Task: estimate the ωB97X-D3(BJ) result for gaseous Ru(acac)(CO)2⁺ (singlet, cation of: (acetylacetonato)dicarbonylruthenium).
Answer: minimum Ru–O distance between central atom and ligand 1.945 Å, longest center-to-ligand Ru–O distance 1.962 Å, minimum Ru–C distance between central atom and ligand 1.841 Å, longest center-to-ligand Ru–C distance 1.958 Å, θ(C–Ru–C) 90 degrees and smallest C–Ru–O valence angle 89 degrees

Task: estimate the ωB97X-D3(BJ) result for gaseous RuO2(OH)⁺ (singlet, cation of: hydroxodioxoruthenium).
Answer: minimum Ru–O distance between central atom and ligand 1.622 Å, longest center-to-ligand Ru–O distance 1.768 Å, smallest oxygen–ruthenium–oxygen angle 116 degrees and maximum O–Ru–O valence angle 117 degrees

Task: estimate the PBE0-D3(BJ) result for gaseous Ru(mmp)2 (mmp: 1-methoxy-2-methyl-2-propoxo).
Answer: shortest Ru-O bond length (center to ligand) 1.969 Å, longest Ru–O coordination distance at the Ru center 2.081 Å, IAO atomic charge at the Ru center 0.82 e and Bader partial charge on the Ru centre 1.12 e